DFT results

According to transition-state theory on rev-vdW-DF2//r²SCAN+rVV10 (no better than guessing on published processes), the initial uptake of SiH2I2 after the inhibitor butanethiol (100 Pa; a layer with a one-molecule gap in each cell wherever it stays) on bare Cu(111) against SiOCH (modelled by methylated amorphous SiO2 with 2.8 Si-CH3 and 1.4 OH per nm²) (partial pressure of the precursor: 10 Pa) (remark: this method missed its lab check on sticking probabilities; first steps on ideal surfaces, not a film's selectivity; one patch of a glass that a learned potential made; the limits are for a further step that takes 1 s or no time; the slab may have a lower form; this approach missed its lab check on selectivity) has a lower limit of log10 of the uptake rate on Cu(111) over that on SiOCH (250 °C) of -4.3 and a upper limit of log10 of the uptake rate on Cu(111) over that on SiOCH (250 °C) of 8.7.